MgZnO2 (space group Cm), (010) surface, 8.2 Å film by GGA-PBEsol -> specific surface energy 1.25 J/m2
orthorhombic HfTiN2Cl2 (space group Pmm2) by PBE+D3(BJ) (remark: doubtful) -> ⟨ε_∞⟩ 6.873
(11-20)-oriented rhombohedral Pb5S3SeTe surface (space group R3m), 6.4 Å slab by GGA-PBE -> VBM depth below vacuum 4.48 eV
(010)-oriented monoclinic Pt3NiSi4 surface (space group P21/m), 3.5 Å slab by r2SCAN+rVV10 (remark: doubtful: it includes the strain energy of another functional's geometry) -> specific surface energy 1.55 J/m2
MgSn5O6 (space group Pm), sheet, 1 layer by LDA (remark: doubtful) -> EA 2.49 eV
GeBi2Te4 (space group R-3m) by r2SCAN+rVV10 (remark: doubtful: it includes the strain energy of another functional's geometry) -> E_form -0.20 eV/atom; vs measured: formation enthalpy -114 kJ/mol
TiCoNi2Si2 (space group Pmc21) by LDA -> atomic volume 11.6 Å³/atom
Si7P (space group R-3m), close pair by GGA-PBEsol (remark: doubtful) -> pair interaction energy (negative = attractive) 0.191 eV